When Al₂Pt₂Lu (space group P4/nmm, No. 129) (-2% strain applied along the [110] axis) is calculated with PET-OMat-S (machine-learned potential), the volume is 18.0 Å³/atom. We ran rev-vdW-DF2 on TaBiPb₂O₆ (space group C2/m, No. 12) (ε_biax = -1% in the (100) plane) and found that its electron effective mass is 0.46 m_e.